First-principles data

ZrN (space group P6_3/mmc), (11-20) facet, t_film = 11.1 Å by PBEsol => average nearest-neighbor distance 2.200 Å, extent of the slab's atomic coordinates along the surface normal 9.355 Å, minimum interatomic distance 2.080 Å
orthorhombic NiSi (space group Pnma), (100) facet, t_film = 5.2 Å by PBE => average nearest-neighbor distance 2.286 Å, extent of the slab's atomic coordinates along the surface normal 4.242 Å, minimum interatomic distance 2.273 Å
Sn3HfS4Se4 (space group Pm), two-dimensional crystal, 2 ML by PBE+D3(BJ) => average nearest-neighbor distance 2.617 Å, thickness between the outermost atoms 9.246 Å, average layer-to-layer distance 5.978 Å
TiZrN (space group Pmn2_1), (100) facet, t_film = 7.8 Å by LDA => average nearest-neighbor distance 2.036 Å, extent of the slab's atomic coordinates along the surface normal 6.220 Å, minimum interatomic distance 1.921 Å
Al3NiRu (space group I4mm), (110) facet, t_film = 4.3 Å by PBEsol => average nearest-neighbor distance 2.449 Å, extent of the slab's atomic coordinates along the surface normal 2.344 Å, minimum interatomic distance 2.411 Å
Hg2SSe (space group Pmc2_1), (110) facet, t_film = 3.7 Å by PBEsol => average nearest-neighbor distance 2.496 Å, extent of the slab's atomic coordinates along the surface normal 1.997 Å, minimum interatomic distance 2.455 Å
CuSnO2 (space group P4mm), two-dimensional crystal, 3 ML by PBE+D3(BJ) => average nearest-neighbor distance 2.025 Å, thickness between the outermost atoms 10.21 Å, average layer-to-layer distance 4.328 Å
TiCrC2 (space group R-3m), (11-20) surface, 8.8 Å film by r2SCAN => average nearest-neighbor distance 1.987 Å, extent of the slab's atomic coordinates along the surface normal 7.530 Å, minimum interatomic distance 1.862 Å
Fe2PCl (space group P4mm), sheet, 2 layers by rev-vdW-DF2 => average nearest-neighbor distance 2.317 Å, thickness between the outermost atoms 8.904 Å, average layer-to-layer distance 5.689 Å
TiS2 (space group P-3m1), two-dimensional crystal, 4 ML by PBE+D3(BJ) => average nearest-neighbor distance 2.412 Å, thickness between the outermost atoms 19.59 Å, average layer-to-layer distance 5.571 Å
AlGaO3 (space group R3c), (11-20) facet, t_film = 9.8 Å by PBEsol => average nearest-neighbor distance 1.857 Å, extent of the slab's atomic coordinates along the surface normal 9.334 Å, minimum interatomic distance 1.759 Å
chalcopyrite AgGaS2 (space group I-42d), (110) surface, 8.2 Å film by PBE => average nearest-neighbor distance 2.333 Å, extent of the slab's atomic coordinates along the surface normal 7.173 Å, minimum interatomic distance 2.211 Å
InZnScO4 (space group R3m), (11-20) facet, t_film = 5.1 Å by PBEsol => average nearest-neighbor distance 1.963 Å, extent of the slab's atomic coordinates along the surface normal 3.521 Å, minimum interatomic distance 1.885 Å
FeNb4Se8 (space group C2/m), two-dimensional crystal, 2 ML by PBE+D3(BJ) (remark: doubtful) => average nearest-neighbor distance 2.497 Å, thickness between the outermost atoms 21.53 Å, average layer-to-layer distance 12.14 Å
SnNaSb (space group P6_3mc), (10-10) facet, t_film = 14.9 Å by PBEsol => average nearest-neighbor distance 2.973 Å, extent of the slab's atomic coordinates along the surface normal 14.12 Å, minimum interatomic distance 2.833 Å
3R-InCuO2, (10-10) facet, t_film = 3.9 Å by PBE => average nearest-neighbor distance 1.869 Å, extent of the slab's atomic coordinates along the surface normal 3.121 Å, minimum interatomic distance 1.728 Å
C (space group R-3m), two-dimensional crystal, 3 ML by rev-vdW-DF2 => average nearest-neighbor distance 1.423 Å, thickness between the outermost atoms 6.904 Å, average layer-to-layer distance 3.452 Å
CoIrGeSi, film, in (100) orientation,, ca. 14 Å thick, in the ordered crystal's own setting, outermost Ge sites occupied by Ti by PBE => average nearest-neighbor distance 2.370 Å, thickness between the outermost atoms 12.62 Å, nearest-neighbour separation between a substitutional atom and the host film 2.367 Å
CdBiS2Cl (space group Pnma), (001) surface, 6.3 Å film by PBEsol => average nearest-neighbor distance 2.599 Å, extent of the slab's atomic coordinates along the surface normal 4.875 Å, minimum interatomic distance 2.528 Å
In3P2As (space group I-4m2), (100) facet, t_film = 6.4 Å by PBE => average nearest-neighbor distance 2.583 Å, extent of the slab's atomic coordinates along the surface normal 4.881 Å, minimum interatomic distance 2.550 Å
SnNaP (space group P6_3mc), (11-20) facet, t_film = 5.8 Å by LDA => average nearest-neighbor distance 2.600 Å, extent of the slab's atomic coordinates along the surface normal 4.280 Å, minimum interatomic distance 2.434 Å
In2PSb (space group R3m), (11-20) facet, t_film = 6.6 Å by PBEsol => average nearest-neighbor distance 2.609 Å, extent of the slab's atomic coordinates along the surface normal 5.206 Å, minimum interatomic distance 2.514 Å
MoWSi4 (space group Cmmm), (010) facet, t_film = 15.6 Å by PBEsol => average nearest-neighbor distance 2.559 Å, extent of the slab's atomic coordinates along the surface normal 14.16 Å, minimum interatomic distance 2.503 Å
ZnCu2 (space group Cmcm), (001) facet, t_film = 9.2 Å by PBEsol => average nearest-neighbor distance 2.519 Å, extent of the slab's atomic coordinates along the surface normal 7.370 Å, minimum interatomic distance 2.507 Å
Cu3Co2 (space group Immm), (001) facet, t_film = 6.1 Å by PBEsol => average nearest-neighbor distance 2.419 Å, extent of the slab's atomic coordinates along the surface normal 4.804 Å, minimum interatomic distance 2.402 Å
GaIn2As2Sb (space group P3m1), (11-20) facet, t_film = 8.6 Å by PBEsol => average nearest-neighbor distance 2.580 Å, extent of the slab's atomic coordinates along the surface normal 7.637 Å, minimum interatomic distance 2.464 Å
BiTlSeTe (space group R3m), (11-20) facet, t_film = 6.5 Å by LDA => average nearest-neighbor distance 2.809 Å, extent of the slab's atomic coordinates along the surface normal 4.391 Å, minimum interatomic distance 2.759 Å
ZnSnAsP (space group Cc), (010) surface, 8.1 Å film by r2SCAN => average nearest-neighbor distance 2.414 Å, extent of the slab's atomic coordinates along the surface normal 6.577 Å, minimum interatomic distance 2.321 Å
SnGeO4 (space group P2_1/c), (010) facet, t_film = 9.4 Å by PBE => average nearest-neighbor distance 1.909 Å, extent of the slab's atomic coordinates along the surface normal 9.094 Å, minimum interatomic distance 1.823 Å
NiPtGe2 (space group Pmc2_1), (010) facet, t_film = 11.9 Å by PBEsol => average nearest-neighbor distance 2.389 Å, extent of the slab's atomic coordinates along the surface normal 10.48 Å, minimum interatomic distance 2.357 Å
NaCl-type BaSe, (001) facet, t_film = 13.3 Å by r2SCAN => average nearest-neighbor distance 3.266 Å, extent of the slab's atomic coordinates along the surface normal 9.907 Å, minimum interatomic distance 3.249 Å
InTe (space group P63/mmc), sheet, 3 layers by PBE+D3(BJ) => average nearest-neighbor distance 2.824 Å, thickness between the outermost atoms 23.13 Å, average layer-to-layer distance 8.767 Å